At the HSE06 level, TeO3 in P6322 (remark: doubtful: it includes the strain energy of another functional's geometry) shows an energy relative to the R-3c structure of 85.29 meV/atom.
At the GGA-PBEsol level, lutetium selenide (Lu2Se3) in C2/c shows an energy relative to the R-3c structure of -17.49 meV/atom.